Computed values

Calculations on CsPt(SO4)2 in P-1 with r2SCAN yield an average phonon frequency of 464 1/cm, a Debye temperature from the mean phonon frequency of 890 K, a largest phonon DOS gap of 202 1/cm, an energy of zero-point lattice vibrations of 86.3 meV atom⁻¹ and a heat capacity per unit mass at constant volume and 298 K of 0.386 J/g·K. Calculations on HgAsP in C2 with r2SCAN+rVV10 yield a mercury phonon band centre of 54 1/cm, an arsenic phonon band centre of 143 1/cm and a phosphorus phonon band centre of 263 1/cm.